formula; case; theory; remark; adsorption energy before reaction (negative if bound) [eV]; reaction energy (from the separated reactants to the separated products) [eV]; reaction energy (from the separated reactants to the adsorbed products, before desorption) [eV]; desorption energy of the gaseous product [eV]
Si(100) (2×1) surface with two H per dimer, one on each dimer atom; reaction Si-H* + SiH2I2 → Si-SiH2I* + HI (ligand exchange on a hydrogen-ended surface), 1.18 nm² cell; rev-vdW-DF2//r2SCAN+rVV10; not checked against measurements; -0.38; 0.35; 0.14; 0.21